Computed values

crystal & symmetry & system & theory & remark & result \\
\hline
TaIr5Al4 & P4/mmm & neutral Al-on-Ir antisite (8-fold site), 40-atom cell & HSE06 hybrid DFT & - & N(E) within ~0.4 eV of E$_{F}$ 0.180 states/eV per atom \\
cubic Laves phase YCo$_{2}$ & - & strontium incorporated on the yttrium sublattice ($\mathrm{Sr_{Y}}$), 6.25% Sr & optPBE-vdW & - & N(E) within ~0.4 eV of E$_{F}$ 1.253 states/eV per atom; spin polarisation near the Fermi level -41.62 %; net μ$_{spin}$ per cell 24.54 μB; highest spin moment of any atom 0.925 μB \\
ScMnGe & I4/mmm & Y substituting for Sc, 1 in 10 & DFT (PBEsol) & - & N(E) within ~0.4 eV of E$_{F}$ 0.895 states/eV per atom; spin polarisation near the Fermi level -22.24 %; net μ$_{spin}$ per cell 15.71 μB; highest spin moment of any atom 1.929 μB \\
LaPd$_{2}$F$_{8}$ & #12 & - & DFT (PBEsol) & doubtful: a missing or small moment may come from starting with too little spin, or none & N(E) within ~0.4 eV of E$_{F}$ 0.230 states/eV per atom \\
Lu$_{4}$Co$_{2}$Sn$_{5}$ & #12 & - & DFT (PBEsol) & - & N(E) within ~0.4 eV of E$_{F}$ 0.601 states/eV per atom \\
Ti3Nb2C4 & C2/m & Si substituting for C (next to 1 Nb and 5 Ti), 1 in 12 & r2SCAN+rVV10 & - & N(E) within ~0.4 eV of E$_{F}$ 0.356 states/eV per atom \\
Ba2Pt4Ga3Sn & P-4m2 & - & vdW-DF-C09 & - & N(E) within ~0.4 eV of E$_{F}$ 0.486 states/eV per atom \\
IrRh3 & Pm-3m & - & DFT (PBEsol) & - & N(E) within ~0.4 eV of E$_{F}$ 1.241 states/eV per atom \\